First-principles data

formula & case & method & remark & result \\
\hline
the aqueous cleavage of the Ga-O bond of Ga(OH)2(H2O)-OZn(OH)(H2O)2 (a cluster model of an oxide of In, Ga, Zn or Sn, such as IGZO or ITO) by oxalic acid & 3 further explicit waters, etchant at 1 mol/L, a path on which the metal first binds the new group & ωB97M-V/C-PCM//B3LYP-D4 & this method missed its lab check; the vibrations don't confirm a saddle; includes the metal's uptake of water; the metal may hold too few waters; forms with a further bridge, which can be much lower, were left out & G(TS1) − G(separated reactants) for Ga–O formation at 25 °C 4.3 kJ mol⁻¹ \\
the aqueous cleavage of the Ge-Si bond of GeH(OH)2-SiH3 (a cluster model of SiGe) by HF & 3 further explicit waters, etchant at 1 mol/L, associative path & PBE0-D3(BJ)/SMD//B3LYP-D4 & this method missed its lab check; in ωB97M-V/SMD it lies below a neighboring minimum, so is no barrier from that side & Gibbs free energy of the first transition state (Ge-F bond formation and 2 H transfers) relative to the separated reactants at 25 °C 45.3 kJ mol⁻¹; G_rel of the 3rd TS (2 H transfers, T = 25 °C, separated reactants as reference) 138.9 kJ mol⁻¹ \\
B-O cleavage by aqueous OH⁻ etchant in a BF2-OSi(OH)3 cluster model of BSG (borosilicate glass) & 3 added explicit waters, c(etchant) = 1 mol/L, along the associative path & ωB97M-V/C-PCM//B3LYP-D4 & this method missed its lab check; no saddle was found, so a constrained structure stands in for it & Gibbs free energy of the first transition state (B-O bond formation and 2 H transfers) relative to the separated reactants at 25 °C -27.7 kJ mol⁻¹; free energy of the second transition state (B–O bond breaking) relative to the isolated reactants at 25 °C -20.0 kJ mol⁻¹ \\
HF-assisted SiF3-NHSiH3 + H2O reaction (aqueous Si–N cleavage, silicon nitride cluster model) & 3 added explicit waters, c(etchant) = 1 mol/L, along the associative path & LC-ωPBE-D3(BJ)/SMD//B3LYP-D4 & this method missed its lab check; in ωB97M-V/SMD it lies below a neighboring minimum, so is no barrier from that side; the vibrations don't confirm a saddle & G(TS1) − G(separated reactants) for Si–O formation at 25 °C 30.8 kJ mol⁻¹ \\
the aqueous cleavage of the Si-O bond of SiH-O at a corner of the cage Si4O6, whose other corners bear H (a cluster model of hydrogen silsesquioxane) by F⁻ & 3 further explicit waters, etchant at 1 mol/L, associative path & LC-ωPBE-D3(BJ)/SMD//B3LYP-D4 & this method missed its lab check; no saddle was found, so a constrained structure stands in for it; in ωB97M-V/SMD it lies below a neighboring minimum, so is no barrier from that side & G(TS1) − G(separated reactants) for Si–F formation at 25 °C 40.6 kJ mol⁻¹ \\
water-induced Ge–O bond scission in the SiGe-oxide model cluster GeF3-OSiH3 in aqueous media & 3 additional explicit water molecules, pure water, associative mechanism & PBE0-D3(BJ)/SMD//B3LYP-D4 & this method missed its lab check; no saddle was found, so a constrained structure stands in for it & G(TS1) − G(separated reactants) for Ge–O formation at 25 °C 27.0 kJ mol⁻¹ \\
aqueous-phase reaction of F⁻ with Si(SiH3)2F-SiH3 (Si cluster model) that breaks the Si-Si bond & 3 added explicit waters, c(etchant) = 1 mol/L, along the associative path & ωB97M-V/SMD//B3LYP-D4 & this method missed its lab check; no saddle was found, so a constrained structure stands in for it & G(TS1) − G(separated reactants) for Si–F formation at 25 °C 32.1 kJ mol⁻¹; G(TS2) − G(separated reactants) for the Si–Si bond-breaking step at 25 °C 62.6 kJ mol⁻¹ \\
aqueous cleavage of the Si-H bond of Si(OH)-H on an edge of a ten-atom cage cut from silicon and capped with H, as on a (100) face (a cluster model of silicon) by F⁻ & 3 added explicit waters, c(etchant) = 1 mol/L, along the associative path & PBE0-D3(BJ)/SMD//B3LYP-D4 & this method missed its lab check; no saddle was found, so a constrained structure stands in for it & G(TS1) − G(separated reactants) for Si–F formation at 25 °C 55.9 kJ mol⁻¹ \\
oxidation of the Si–Ge bond in the SiGe cluster model Si(GeH3)F2-GeH3 by HO2⁻ in water & stepwise oxidation mechanism, 3 additional explicit waters, etchant concentration 1 mol/L & r²SCAN-D4/SMD//B3LYP-D4 & this method missed its lab check; no saddle was found, so a constrained structure stands in for it; in ωB97M-V/SMD it lies below a neighboring minimum, so is no barrier from that side & G(TS1) − G(separated reactants) for Si–O formation at 25 °C 20.3 kJ mol⁻¹ \\
aqueous oxidation of the Si-H bond of Si(OSiH3)(SiH3)(OH)-H (a cluster model of silicon with oxygen) by H2O2 & stepwise oxidation mechanism, 3 additional explicit waters, etchant concentration 1 mol/L & r²SCAN-D4/SMD//B3LYP-D4 & this method missed its lab check; in ωB97M-V/SMD it lies below a neighboring minimum, so is no barrier from that side & first transition-state free energy with respect to infinitely separated reactants (silicon–oxygen bond formation and hydrogen transfer, 25 °C) 44.6 kJ mol⁻¹ \\
cleavage of the Si–Ge bond by aqueous OH⁻ in the SiH(GeH3)F-GeH3 cluster model of SiGe & 3 added explicit waters, c(etchant) = 1 mol/L, along the associative path & ωB97M-V/SMD//B3LYP-D4 & this method missed its lab check; in ωB97M-V/SMD it lies below a neighboring minimum, so is no barrier from that side & Gibbs free energy of the first transition state (Si-O bond formation and 2 H transfers) relative to the separated reactants at 25 °C 32.5 kJ mol⁻¹ \\
wet-etch reaction in which HF in water breaks the Si-Si bond of silicon modeled as a SiH(SiH3)(OH)-SiH3 cluster & 3 added explicit waters, c(etchant) = 1 mol/L, along the associative path & DLPNO-CCSD(T)/CBS//B3LYP-D4 plus ωB97M-V/SMD solvation & this method missed its lab check; in ωB97M-V/SMD it lies below a neighboring minimum, so is no barrier from that side & Gibbs free energy of the first transition state (Si-F bond formation and 2 H transfers) relative to the separated reactants at 25 °C 74.9 kJ mol⁻¹ \\
the aqueous oxidation of the Si-Si bond of SiH2(OH)-Si(SiH3)(GeH3)2 (a cluster model of SiGe) by H2O2 & 3 further explicit waters, etchant at 1 mol/L, multistep oxidation & LC-ωPBE-D3(BJ)/SMD//B3LYP-D4 & this method missed its lab check; in ωB97M-V/SMD it lies below a neighboring minimum, so is no barrier from that side & Gibbs free energy of the first transition state (Si-O bond formation and 2 H transfers) relative to the separated reactants at 25 °C 75.1 kJ mol⁻¹; TS2 free energy vs. free reactants (2 H transfers, 25 °C) 74.2 kJ mol⁻¹ \\
aqueous cleavage of the Si-Si bond of SiH2(OH)-SiH2CH3 (a cluster model of carbon-doped silicon) by HF & 3 added explicit waters, c(etchant) = 1 mol/L, along the associative path & LC-ωPBE-D3(BJ)/SMD//B3LYP-D4 & this method missed its lab check; in ωB97M-V/SMD it lies below a neighboring minimum, so is no barrier from that side & Gibbs free energy of the first transition state (Si-F bond formation and 2 H transfers) relative to the separated reactants at 25 °C 56.5 kJ mol⁻¹ \\
the aqueous oxidation of the Si-H bond of Si(GeH3)3-H (a cluster model of SiGe) by H2O2 & 3 further explicit waters, etchant at 1 mol/L, multistep oxidation & r²SCAN-D4/SMD//B3LYP-D4 & this method missed its lab check; in ωB97M-V/SMD it lies below a neighboring minimum, so is no barrier from that side & Gibbs free energy of the first transition state (Si-O bond formation and 2 H transfers) relative to the separated reactants at 25 °C 83.2 kJ mol⁻¹ \\
HF pathway for Si–O cleavage of the SiO_xN_y model cluster SiF3-OSi(NH2)3 in water & 3 added explicit waters, c(etchant) = 1 mol/L, along the associative path & LC-ωPBE-D3(BJ)/SMD//B3LYP-D4 & this method missed its lab check; no saddle was found, so a constrained structure stands in for it; in ωB97M-V/SMD it lies below a neighboring minimum, so is no barrier from that side & G(TS1) − G(separated reactants) for Si–O formation at 25 °C 5.8 kJ mol⁻¹ \\